Computed values

Crystal & Case & Functional & Remark & Principal ¹¹⁹Sn hyperfine value (smallest in size) [MHz] & Principal ¹¹⁹Sn hyperfine value (middle in size) [MHz] & Principal ¹¹⁹Sn hyperfine value (largest in size) [MHz] \\
\hline
cassiterite (stannic oxide) & Sb$_{Sn}$-Zn$_{Sn}$, charge 0, spin 1/2, about Cs symmetry, nucleus: Sn with 6 O at 2.06 to 2.08 Å, 4.8 Å from the atom with the most spin, mean of 2 alike & HSE06 hybrid DFT & the isotropic part lacks core polarization & 10.6 & 12.9 & 13.0 \\